Calculated properties

According to r2SCAN, As on Si's site next to S on O's site in alpha-quartz SiO2 in P3221 (charge -1, atom: As with 3 O at 1.82 to 1.99 Å and 1 S at 2.28 Å, part of the defect) has a ground-state partial charge on arsenic from Bader analysis of 1.62 e.

At the r2SCAN with HSE06 band edges level, a Sc atom occupying a Ti lattice site in rutile titanium dioxide (remark: less sure for a partly filled d or f shell; a charge may not be stable; the host's gap is unsure; this method missed its lab check) shows an ε(-1/+1) − Ev of 0.04 eV and an Ec − ε(-1/+1) of 3.34 eV.

According to ωB97M-V/SMD//B3LYP-D4 with no outer waters, the aqueous conversion of [Zn(C2H7O7P2)(H2O)4]⁺ (octahedral, singlet, ligand bound by 2 phosphoryl O, protonated at alcohol O and phosphoryl O ×3) to [Zn(C2H7O7P2)(H2O)5]⁺ (octahedral, singlet, ligand bound by 1 phosphoryl O, protonated at alcohol O and phosphoryl O ×3) (balanced by liquid water; ligand, in any protonation state: 1-hydroxyethane-1,1-diphosphonate) (remark: not checked against measurements) has a standard Gibbs energy change (ΔG°, 25 °C) of 4.9 kJ mol⁻¹.

At the r2SCAN-D4//ωB97X-D3(BJ) level, the gas-phase dissociative electron attachment e⁻ + SiF(NHMe) → SiF⁻ + NHMe (remark: not checked against measurements) shows an Eth (thermochemical, 0 K) of 3.18 eV.

According to LAK on r2SCAN geometries, an O atom (bonded to 4 Zn at 1.94 to 2.24 Å) in amorphous In-Zn mixed oxide with a molar In-to-Zn ratio of 1:5 (defect-free, quenched sample 2) (remark: such values missed their lab check; a learned potential made the glass) has a nuclear quadrupole coupling constant C_Q of ¹⁷O of 2.83 MHz.

According to HSE06//r2SCAN+rVV10, the removal of one surface atom as H2O(g) on hydroxylated monoclinic HfO2(001), with 7.6 bridging OH per nm², after adsorbing 0.9 HF per nm² (1.05 nm² cell) (remark: not checked against measurements; an upper bound) has an E_rem, lowest value among the sites found, any ligands sourced from the surface of 1.16 eV.

At the r2SCAN on r2SCAN+rVV10 geometries level, a C atom (in C9H24N3Zr; bonded to 2 H, N and C; one of 3 alike) of the adsorbed product of the step O-H* + Zr(NEtMe)4 → O-Zr(NEtMe)3* + HNEtMe on hydroxylated monoclinic ZrO2(-111), with 4.5 bridging OH per nm² (coverage 0.75 per nm²) (remark: the product may have lower forms) shows an initial-state Bader charge of C (no core hole) of 0.36 e, a final-state Bader charge of C, including the core-hole charge of -0.70 e, a core-hole-induced increase in the adsorbate's Bader electron count (overestimates CT) of 0.16 and a max–min spread in initial-state C 1s chemical shifts among like atoms of 0.36 eV.

According to LAK on r2SCAN geometries, an O atom (bonded to 2 In and 2 Ga; 3.33 Å from the defect) at an O vacancy (charge 0; the missing O was bonded to 3 In and 1 Ga; nearest metals Ga at 1.5 Å, In at 1.8 Å, In at 2.4 Å, In at 3.3 Å and Ga at 3.3 Å) in amorphous In-Ga mixed oxide with a molar In-to-Ga ratio of 3:1 (remark: such values missed their lab check; a learned potential made the glass; the sign means little, as η is near 1) has a nuclear quadrupole coupling constant C_Q of ¹⁷O of -2.47 MHz.

According to r2SCAN + harmonic transition-state theory, H diffusing interstitially in nickel monoaluminide in Pm-3m, cubic (no tunneling) (remark: not checked against measurements) has a log₁₀ D (D in m²/s) at 100 °C of -13.9, a log₁₀ D (D in m²/s) at 400 °C of -10.5, a log₁₀ D (D in m²/s) at 800 °C of -8.9, a diffusion Ea (local Arrhenius slope, 400 °C) of 0.57 eV and a base-10 logarithm of the Arrhenius prefactor for diffusion in m²/s at 400 °C of -6.2.

According to LDA, Mg-doped rutile TiO2 with 1 Mg replacing Ti and 1 O vacancy per 8 formula units (lowest arrangement found, (110) film clamped to the lattice of IrO2, space group P1, the ideal rutile cell's axes a ≤ b, single domain at 0 K and fixed strain) (remark: the same calculation in r2SCAN+rVV10 missed its lab check; functionals disagree on whether it's polar; for one orientation of the dopants; the cell is polar, so this may be a frozen ferroelectric's response; undoped rutile TiO2 comes out much too soft) has a static relative permittivity εr (lowest principal value) of 50.3, an intermediate principal component of the diagonalized static dielectric tensor of 63.3 and a static dielectric constant κ along the highest-permittivity principal axis of 97.2.

According to r2SCAN-D4//ωB97X-D3(BJ), the gas-phase dissociative ionization e⁻ + SnH2(OMe)2 → SnH2(OMe)⁺ + OCH3 + 2 e⁻ (remark: not checked against measurements) has an Eth (thermochemical, 0 K) of 10.47 eV.

At the rev-vdW-DF2 with spin-orbit coupling level, 3-layer WS2 with AbA BaB AbA stacking (sites lettered from the bottom, anions in capitals) (remark: not checked against measurements) shows a site-averaged electrostatic potential difference φ_2 − φ_1 (layers indexed bottom to top) of 8.0 mV and a site-averaged electrostatic potential difference φ_3 − φ_2 (layers indexed bottom to top) of -8.0 mV.

According to r2SCAN ΔSCF on r2SCAN+rVV10 geometries, a Si atom (in H6NSi3; bonded to 2 H and N, and to O of the surface; one of 2 alike) of reacted trisilylamine (split into H6NSi3 (on Mo and O) and 3 × H (on Mo)) on Mo(110), with half a layer of O in threefold hollows (2×1) (coverage 0.89 per nm²) (remark: its lab check passed, but had no case like this; other products may be lower) has a Si 2p3/2 binding energy (referenced to the Fermi level, calibrated to one measured line) of 101.64 eV.

At the r2SCAN+rVV10//rev-vdW-DF2 level, the reaction cyclo[CH(SiH)CHCHCHCH]* → cyclo[CH(Si)CHCHCHCH]* + H* on Si-terminated hexagonal MoSi2(10-11) (remark: not checked against measurements) shows an energy of reaction with all species adsorbed separately of -0.58 eV.

According to r2SCAN, polar orthorhombic (Pca21) HfO2 with Mg on 3.12% of the cation sites and compensating vacancies on 1.56% of the O sites (clamped to the polar phase's (111) plane at 0% biaxial strain, in its own lowest orientation, one quasi-random Hf31MgO63 cell) (remark: not checked against measurements) has a pseudocubic lattice parameter, shortest axis of 5.033 Å, an intermediate-length cell edge in the pseudocubic setting of 5.068 Å and a maximum pseudocubic lattice parameter of 5.241 Å.

At the PBE0-D3(BJ) level, gaseous AlCl3 shows an Al-Cl bond length (central atom to ligand) of 2.068 Å, an intrinsic atomic orbital charge on the central Al of 1.05 e and a net atomic charge of the central aluminum atom by Bader partitioning of 2.40 e.

According to r2SCAN+rVV10, tetragonal (P42/nmc) Hf0.5Zr0.5O2 with Ga on 12.5% of the cation sites and Nb on 12.5% of the cation sites (stress-free, one quasi-random Hf12Zr12Ga4Nb4O64 cell) (remark: the tetragonal cell is distorted, and is tetragonal only on average) has a crystal volume per cation-sublattice site of 33.23 Å3.

At the r2SCAN-D4//PBE0-D3(BJ) level, the gas-phase reaction Ir(EtCp)(chd) → Ir(chd) + EtCp (chd: 1,3-cyclohexadiene) (remark: not checked against measurements) shows a reaction enthalpy ΔrH at T = 298 K of 491.0 kJ mol⁻¹.

According to optB86b-vdW on r2SCAN geometries, Ti migration by the interstitial mechanism in WSi2 in I4/mmm (remark: not checked against measurements; may not be converged with the cell's size) has a highest saddle-point energy along the Ti diffusion path relative to bulk Ti of 7.21 eV.

According to LDA, TiO2 in the anatase structure with Ti-site substitution of 5 Sn per 8 f.u. (one quasi-random cell, stress-free, space group P2, the ideal anatase cell's axes a ≤ b) (remark: the same calculation in r2SCAN+rVV10 missed its lab check) has a soft-mode wavenumber along a of 258 cm⁻¹, a b-axis soft-mode frequency of 258 cm⁻¹, a polar soft-mode frequency ωSM along c of 315 cm⁻¹, a fractional soft-mode contribution to ε_ion along a of 0.20, a soft-mode dielectric strength normalised to the sum over all polar phonons (E ∥ b) of 0.20 and a soft-mode fraction of the ionic dielectric constant along c of 0.16.

According to rev-vdW-DF2, the band of the symmetric Hf-Cl stretch of Cl bonded to Hf (one mode per cell) at the reacting site after the step O-H* + HfCl4 → O-HfCl3* + HCl on hydroxylated bixbyite In2O3(111), with 3.4 bridging OH per nm² (1.8 nm² cell) (remark: the product may have lower forms) has a bond length averaged over the stretching bonds of 2.406 Å.

At the PBEsol ΔSCF on HSE06 geometries level, a Si atom (bonded to 3 O at 1.60 to 1.62 Å and 1 N at 1.72 Å; 0.9 Å into the amorphous SiO2 from the interface) in a stack of nitrided SiO2 on Si(110) (remark: atoms' shifts narrowly missed their lab check; one small model of the interface; the frozen core made Si's shifts 12% too large in test molecules; includes this model's interface dipole) shows a Si 2p core-level shift with respect to the mean binding energy in the silicon interior of 2.65 eV, a ΔEB(Si 2p, initial state) relative to the Si interior mean of 1.05 eV and a total minus initial-state Si 2p core-level shift (both relative to the mean line inside the Si) of 1.60 eV.

At the PBEsol ΔSCF on r2SCAN+rVV10 geometries level, a C atom (bonded to 2 H, C and S) of intact adsorbed EtSH on bare (0001)-oriented cobalt surface (coverage 1.19 per nm²) (remark: not checked against measurements; at best metastable, as a reacted form is lower) shows a core-level C 1s binding-energy shift (relative to C bonded to 2 H, C and S in gaseous EtSH, after adding the adsorbate-free surface's work function) of -1.39 eV.

At the RPBE//rev-vdW-DF2 level, C2H4/IrSi(011), Si-terminated (axes b < a < c) (1.57 nm² cell) (remark: not checked against measurements; at best metastable in rev-vdW-DF2; a forced packing, past saturation) shows an E_ads per adsorbate at 7.0 nm⁻² (average, negative = bound) of 0.30 eV.

According to r2SCAN + T-matrix and Boltzmann transport, Bi on As's site in zinc-blende GaAs in F-43m (neutral, 1e20 defects/cm³) (remark: this method missed its lab check) has a phonon thermal conductivity at 300 K with mean free paths limited to 20 nm by boundary scattering of 5.69 W/(m·K), a phonon thermal conductivity at 300 K with mean free paths limited to 100 nm by boundary scattering of 10.8 W/(m·K) and a phonon thermal conductivity at 300 K with mean free paths limited to 1000 nm by boundary scattering of 17.4 W/(m·K).

According to r2SCAN+rVV10, the reaction N-H* + Zr(NEtMe)4 → N-Zr(NEtMe)3* + HNEtMe (first ligand exchange) on beta-Si3N4 (0001) surface, 6.0 NH2/nm² + 6.0 NH/nm² (1.50 nm² cell) has a r(Zr-N), bond formed, in the product geometry of 2.08 Å.

At the RPBE on rescaled r2SCAN geometries level, a freestanding 0.72 nm (010) film of platinum silicide in Pnma, orthorhombic (4 atomic layers) (remark: not checked against measurements) shows an excess energy with respect to bulk at 0 K of 0.332 eV/atom and an excess energy normalized by the nominal surface area at 0 K of 1.25 J/m2.

At the r2SCAN+rVV10 level, layered hexagonal (held flat) Al0.67Sc0.33N with Zn on 18.8% of the cation sites and compensating vacancies on 6.25% of the N sites (stress-free, one quasi-random Al23Sc16Zn9N45 cell) shows a crystal volume per cation-sublattice site of 22.54 Å3 and a c-to-a ratio of 1.235.

At the PBEsol level, Sn-substituted Pbca ZrO2 (antipolar orthorhombic), Sn/(all cations) = 6.25% (stress-free, one quasi-random Zr30Sn2O64 cell) (remark: not checked against measurements) shows an energy difference from the polar Pca2_1 phase, E − E(Pca2_1) of -9.9 meV per formula unit.

At the ωB97M-V//PBE0-D3(BJ) level, the gas-phase reaction SEt2 → SEt + Et (remark: not checked against measurements) shows a bond dissociation enthalpy, ΔH_298 of 302.5 kJ mol⁻¹, a G(products) − G(reactants) at 298 K and 1 bar of 244 kJ mol⁻¹, a G(products) − G(reactants) at 500 K and 1 bar of 204 kJ mol⁻¹ and a G(products) − G(reactants) at 700 K and 1 bar of 163 kJ mol⁻¹.

According to r2SCAN+rVV10, Si(100) 2×1 with both atoms of every dimer bearing one H, after 2.5 HCl per nm² have adsorbed (1.18 nm² cell) (remark: a rebuilt layer, which a real surface needn't reach; from a provisional projection) has a mean H-Si ICOHP for added hydrogen bonded to 1 Si of -6.08 eV and an ICOBI-derived mean bond order of H–Si bonds formed by added H having 1 Si in the first coordination shell of 0.94.

At the LAK on r2SCAN geometries level, an O atom (bonded to 2 Ga and 1 Zn; 3.02 Å from the defect) at an O vacancy (charge 0; the missing O was bonded to 3 Ga; nearest metals Ga at 1.6 Å, Ga at 1.7 Å, Ga at 2.4 Å, Ga at 2.8 Å and Ga at 3.2 Å) in amorphous mixed oxide of indium, gallium and zinc in the atomic proportions 1:4:1 (remark: such values missed their lab check; a learned potential made the glass) shows a nuclear quadrupole coupling constant C_Q of ¹⁷O of 5.04 MHz.